Computed values

When the ion-pair process [CuH]2(g) + e⁻ → CuH⁺(g) + CuH⁻(g) + e⁻ is calculated with CCSD(T)//ωB97X-D3(BJ) (remark: not checked against measurements), the thermochemical threshold energy at 0 K is 10.46 eV.

When oxygen interstitial (O_i) in amorphous In-Ga oxide with In:Ga = 1:1 (peroxide site, bond lengths at q = 0: O(1)–Ga 1.90 Å, O(1)–In 2.43 Å, O(2)–In 2.12 and 2.14 Å) is calculated with HSE06 (remark: a learned potential made the glass; not checked against measurements, and a related check on crystals missed; a single hole may be bound too weakly; one site in one model), the transition level below conduction band (0/-1) is 0.36 eV, the transition level below conduction band (-1/-2) is 1.10 eV, the transition level above valence band (0/-1) is 2.19 eV and the transition level above valence band (-1/-2) is 1.46 eV.

We ran PBEsol on the band of the Si-H stretch of SiH2 bonded to two Ge (the lower in wavenumber of 2 such; one mode per cell) at the reacting site before the step Cl* + H* → HCl(g) (with both atoms from the first of two neighbouring top atoms that aren't dimerised (SiH-Cl and SiH-H); each site atom also has an outer H) on otherwise H-covered Ge(001)-2×1, with its top layer of Si (2.6 nm² cell) and found that its mean length of the stretching bonds is 1.509 Å.

We ran HSE06 on oxygen vacancy (V_O) close to the interface between amorphous HfO2 and amorphous InGaZnO4 (d = 0.8 Å from interface 1 into a-HfO2, first shell 1 Ga / 2 Hf / 1 Zn) (remark: one site in one model; this method missed its lab check) and found that its isotropic Ga-69 hyperfine coupling of the atom with the most spin (charge state +1) is 3604.2 MHz.

When a complex of substitutional arsenic on the nitrogen site and substitutional fluorine on the nitrogen site in wurtzite GaN [P6_3mc] (charge-state-specific ground-state geometry) is calculated with HSE06 (remark: not checked against measurements), the relaxation volume (charge 0) is 22.6 Å³, the slope of the formation energy with tensile biaxial strain in the (001) plane (charge 0) is -352 meV/%, the slope of the formation energy with tensile strain under uniaxial stress along [100] (charge 0, minimum over orientations) is -191 meV/% and the slope of the formation energy with tensile strain under uniaxial stress along [100] (charge 0, maximum over orientations) is -14 meV/%.

We ran r²SCAN+rVV10 on one V adatom on unsupported graphene with a double vacancy whose 4 dangling bonds are each capped by one H (at the transition state for crossing the sheet) and found that its deformation energy of the sheet is 1.94 eV.

We ran scalar-relativistic r²SCAN on a pair of neutral Ge and Mo atoms in vacuum (lowest-lying electronic state obtained) and found that its energy of the next electron configuration found above the lowest (0.3 Å apart) is 0.43 eV, its energy of the next electron configuration found above the lowest (0.35 Å apart) is 0.43 eV, its energy of the next electron configuration found above the lowest (0.4 Å apart) is 0.43 eV, its energy of the next electron configuration found above the lowest (0.45 Å apart) is 0.45 eV, its energy of the next electron configuration found above the lowest (1.1 Å apart) is 0.46 eV and its energy of the next electron configuration found above the lowest (1.2 Å apart) is 0.37 eV.

We ran PBEsol on baddeleyite-type TiO2 with 2 Zr for Ti in 8 formula units (single quasirandom atomic arrangement, relaxed to σ_ij = 0) (remark: not checked against measurements; these methods wrongly put other TiO2 phases below rutile; the baddeleyite-type cell's phonons weren't tested) and found that its energy relative to the rutile phase is -24.6 meV per formula unit.

We ran LC-ωPBE-D3(BJ)/SMD//B3LYP-D4 on hydrolytic Ge–N bond cleavage with H3O⁺ in acidic aqueous solution (oxidised germanium nitride surface modelled as a Ge(OH)3-NH2 cluster) (extra explicit waters: 3, etchant: 1 M, mechanism: associative) (remark: this method missed its lab check) and found that its Gibbs energy of the reactant complex relative to the separated reactants (25 °C) is -6.9 kJ/mol, its Gibbs energy of the first transition state relative to the separated reactants (Ge-O forms, 25 °C) is 4.5 kJ/mol, its Gibbs energy of the first intermediate relative to the separated reactants (adduct, 25 °C) is -20.3 kJ/mol, its Gibbs energy of the second intermediate relative to the separated reactants (adduct, 25 °C) is -0.8 kJ/mol, its Gibbs energy of the third transition state relative to the separated reactants (Ge-N breaks, 25 °C) is 26.8 kJ/mol and its Gibbs energy of the product complex relative to the separated reactants (25 °C) is -43.9 kJ/mol.

We ran r2SCAN on an O atom (bonded to 1 In and 3 Zn; 3.13 Å from the defect) at an O vacancy holding two H (charge 0; as two H on metals; the missing O was bonded to 1 In, 1 Ga and 1 Zn; nearest metals Ga at 2.2 Å, Zn at 2.2 Å, In at 2.3 Å, Zn at 3.3 Å and Zn at 3.5 Å) in amorphous In-Ga-Zn oxide (In:Ga:Zn = 1:3:6) (remark: such values missed their lab check; a learned potential made the glass) and found that its quadrupole coupling C_Q of ¹⁷O is -2.08 MHz and its field-gradient asymmetry η is 0.76.

We ran DD-PBE0 on HSE06 geometries on a complex of substitutional nitrogen on the carbon site and fluorine at an interstitial site in 4H-SiC [P6_3mc] (4H polytype, charge +1, spin 1/2, on the quasi-cubic site of C, about Cs symmetry, nucleus: Si with 4 C at 1.87 to 1.88 Å, 3.94 Å from the atom with the most spin, mean of 2 alike) (remark: this charge is never the stable one) and found that its net spin on the atom (in its Voronoi cell) is 0.007 electrons.

We ran r²SCAN+rVV10 on C2H4 adsorption on hydroxylated hexagonal La2O3(0001), OH coverage 10.0 nm⁻² (not dissociated, surface concentration 0.83E14 cm-2) (remark: one of several forms of this termination; the surface is metastable, as it has a lower form) and found that its deformation energy of the surface is 0.03 eV, its deformation energy of the adsorbate is 0.00 eV, its interaction energy of the deformed adsorbate and surface is -0.39 eV, its nonlocal dispersion term of the adsorption energy is -0.19 eV, its zero-point energy change on adsorption is 0.04 eV and its highest harmonic wavenumber of the adsorbate is 3208 cm-1.

When the reaction [C4H9O3P]H* + RuO4 → [C4H9O3P]RuO3(OH)* at a full inhibitor layer of butylphosphonic acid (bound by BuPO3H2 → PC4H10O3* + ½ H2; 5.4 per nm²), less one molecule per cell, on pristine Cu(111) (1.48 nm² supercell) is calculated with rev-vdW-DF2//r²SCAN+rVV10 (remark: not checked against measurements; its electronic state is in doubt; the reference layer relaxed to a lower form; the top may be a constrained point on the way into the layer), the transition-state energy (relative to the separated reactants) is 0.22 eV.

We ran HSE06 ΔSCF on r²SCAN+rVV10 geometries on a surface Al atom (bonded to 5 O, and to F of the adsorbate; 1.9 Å below the adsorbate-free surface's top heavy atom) beside intact adsorbed TiF4 on amorphous Al2O3 with a surface OH density of 7.2 nm⁻² (at a coverage of 0.90/nm²) (remark: its lab check passed, but had no case like this; one small patch, and a learned potential made the glass; the surface is metastable, as it has a lower form; partly dissociated, with a bond stretched by over 18%; a bond of the surface opens) and found that its core-level Al 2p3/2 binding-energy shift (relative to the substrate's own line) is 0.56 eV.

When polar orthorhombic (Pca21) HfO2 with Zr on 75% of the cation sites, with the dopants filling adjacent cation planes in turn, normal to the polar phase's a axis (stress-free, Zr24Hf8O64 cell, uniform polarization reversal with oxygen crossing the cation planes, through Pbcm) is calculated with PBEsol (remark: not checked against measurements), the switching barrier is 143.5 meV per formula unit, the energy of the reversed state relative to the start, with the dopants left in place is 0.0 meV per formula unit and the spontaneous polarization (half the charge switched along c) is 66.5 μC/cm².

When a pair of neutral Al and Sr atoms in vacuum (lowest state found, referenced to the free atoms) is calculated with scalar-relativistic PBE0 (remark: not checked against measurements), the interaction energy (0.2 Å apart) is 9322.5 eV, the interaction energy (0.25 Å apart) is 5788.6 eV, the interaction energy (0.3 Å apart) is 3769.7 eV, the interaction energy (0.35 Å apart) is 2578.9 eV, the interaction energy (0.4 Å apart) is 1845.3 eV and the interaction energy (0.45 Å apart) is 1367.6 eV.

When the surface reaction Ni(CH3CH(CH3)NCHCHNC(CH3)CH3)_ads → Ni_ads + CH3CH(CH3)NCHCHNC(CH3)CH3_ads on Ni/Si-terminated NiSi(111) is calculated with harmonic transition-state theory on RPBE//rev-vdW-DF2 (remark: the saddle has no imaginary mode on a rigid slab; the barrier may be far too high, as the path may not begin at the reactant's lowest pose), the log10 of the forward rate constant in s⁻¹ (200 °C) is 8.5, the log10 of the forward rate constant in s⁻¹ (300 °C) is 9.3 and the log10 of the forward rate constant in s⁻¹ (400 °C) is 9.8.

We ran r²SCAN+rVV10 on the etch step CH3Cl(g) → CH3 (on 1 O) + Cl (on 2 Zn) (CH3Cl breaking its C-Cl bond) on clean (10-10) face of ZnO in the wurtzite structure (1.34 nm² surface cell) (remark: not checked against measurements) and found that its activation barrier (from the adsorbed state) is 1.19 eV, its transition-state energy (relative to the separated reactants) is 0.41 eV and its reverse barrier is 2.04 eV.

We ran transition-state theory with Eckart tunneling on PW6B95-D3(BJ)//ωB97X-D3(BJ) on the gas-phase reaction MoOF4 + Si(OH)(NH2)3 → MoO(OSi(NH2)3)F3 + HF (second reactant: a molecular model of a silanol on nitride; surface modeled: silicon nitride) (remark: not checked against measurements) and found that its log10 of the rate constant in cm³ molecule⁻¹ s⁻¹ (100 °C, high-pressure limit) is -15.5, its log10 of the rate constant in cm³ molecule⁻¹ s⁻¹ (200 °C, high-pressure limit) is -15.5, its log10 of the rate constant in cm³ molecule⁻¹ s⁻¹ (300 °C, high-pressure limit) is -15.5 and its log10 of the rate constant in cm³ molecule⁻¹ s⁻¹ (400 °C, high-pressure limit) is -15.5.

When Ag in fcc Au: grain-boundary diffusion, Σ9 (221)[1-10] symmetric tilt is calculated with r2SCAN (remark: this method missed its lab check), the segregation energy from its most stable site in bulk Au (negative if bound) is -0.03 eV.

When the reaction N-Si(SiCl3)Cl2* + NH3 → N-Si(SiCl3)Cl(NH2)* + HCl (co-reactant's ligand exchange; following N-H* + Si2Cl6 → N-Si(SiCl3)Cl2* + HCl; the grafted Si is bonded to one NH of the surface; SiCl3 = trichlorosilyl) on β-Si3N4(0001) surface with 6.0 NH2/nm² and 6.0 NH/nm² (1.50 nm² surface cell) is calculated with r²SCAN+rVV10, the zero-point correction to the adsorption energy before reaction is 0.15 eV and the zero-point correction to the reaction energy (from the separated reactants to the separated products) is -0.06 eV.

We ran CCSD(T)//PBE0-D3(BJ) on the gas-phase reaction AsH2(hmds) → AsH + SiMe3(NHSiMe3) (hmds: bis(trimethylsilyl)amido) (remark: not checked against measurements) and found that its reaction enthalpy at 298 K is 117.6 kJ/mol.

We ran PBEsol on O on N's site in a stack of monoclinic HfO2(001) between TiN(111) electrodes (0.8 Å from the electrode's outer plane at interface 1, at a site bonded to 6 Ti, 6.3×10¹³ per cm²) (remark: one site in one model; the defect moves or rebonds away from this site; not checked against measurements) and found that its formation energy at the electrode's Fermi level (against O2 molecules and N2 molecules) is -1.08 eV.

When a 3-atom In cluster on Al(111) (unreacted with the surface) is calculated with r²SCAN+rVV10 (remark: this method missed its lab check), the energy of the heaped or upright form less the flat-lying form is 0.81 eV.

We ran r2SCAN on hexagonal LaRh6Ge4 [P-6m2] (after r2SCAN structural relaxation) and found that its product ρλ of resistivity and mean free path (constant mean free path, along a) is 25.8 ×10⁻¹⁶ Ω m², its product ρλ of resistivity and mean free path (constant mean free path, along c) is 17.6 ×10⁻¹⁶ Ω m² and its product ρλ of resistivity and mean free path (constant mean free path, from the conductivity's mean over directions) is 22.3 ×10⁻¹⁶ Ω m².

We ran r²SCAN+rVV10 on a stack of 5 WS2 monolayers arranged as AbA BaB AcA CbC BcB (site order: bottom to top, uppercase = anion) (remark: not checked against measurements) and found that its mean electrostatic potential at layer 5's atoms minus layer 4's (from the bottom) is -7.5 mV and its electron transfer upward from layer 4 to layer 5 is 0.05 ×10¹² cm⁻².

When an N atom (bonded to 2 C, and to Zn of the surface) of intact adsorbed pyridine on bare amorphous InGaZnO4 (coverage 0.86 per nm²) is calculated with r²SCAN on r²SCAN+rVV10 geometries (remark: one small patch, and a learned potential made the glass), the Bader charge of N (ground state) is -1.35 e, the Bader charge of N (with the core hole, counting its charge) is -1.22 e and the adsorbate's gain of Bader electrons with the core hole (which overstates the charge transfer) is 0.19.

We ran rev-vdW-DF2 on an adlayer of chd on Ru(10-15) (1.35 nm² cell, chd: 1,3-cyclohexadiene) (remark: not checked against measurements; a forced packing, past saturation) and found that its mean adsorption energy per adsorbate (negative if bound) (3.7 per nm²) is -1.77 eV.

When a free-standing 0.46 nm thick (112) film of tetragonal Al3Ti [I4/mmm] (D022 structure, 2 atomic layers) is calculated with PBEsol on rescaled r²SCAN geometries (remark: functionals differ widely on its moments), the density of states at the Fermi level is 0.354 states/(eV atom).

We ran transition-state theory on r²SCAN+rVV10 on the reaction O-H* + HfCpCl3 → O-Hf(C5H5)Cl2* + HCl (HfCpCl3 = trichloro(cyclopentadienyl)hafnium) on Cu2O(100) with bridging OH at an areal density of 5.6/nm², standing in for copper's native oxide (surface cell area 1.43 nm², p = 10 Pa) (remark: this method missed its lab check on sticking probabilities; includes a rearrangement of the surface) and found that its Arrhenius activation energy of the reaction from the adsorbed state (250 °C) is 0.65 eV, its log10 of the prefactor of the reaction from the adsorbed state in s⁻¹ (250 °C) is 12.5 and its log10 of the rate constant of the reaction from the adsorbed state in s⁻¹ (250 °C) is 6.3.

When GaN (wurtzite), Mg content 25% and Ti content 25% of cation sites (zero pressure, one Ga24Mg12Ti12N48 SQS) is calculated with r²SCAN+rVV10 (remark: not checked against measurements), the electromechanical coupling kt² is 6.2 %.

When famatinite-type Cu3SbSe4 (after r2SCAN structural relaxation) is calculated with HSE06 (remark: its Fermi surface is small, so slight doping could change this greatly), the product ρλ of resistivity and mean free path (constant mean free path, along a) is 433 ×10⁻¹⁶ Ω m², the product ρλ of resistivity and mean free path (constant mean free path, along c) is 513 ×10⁻¹⁶ Ω m² and the product ρλ of resistivity and mean free path (constant mean free path, from the conductivity's mean over directions) is 457 ×10⁻¹⁶ Ω m².